When the (010) face of Ba₂Y₂O₅ (space group C2/m, no. 12) (d_slab = 8.5 Å) is calculated with LDA, the calculated bandgap energy is 2.8 eV. When InGaBP3 (space group Cm) is calculated with PET-OMAD-S+D3(BJ) (machine-learned potential), the bulk modulus B is 98 GPa.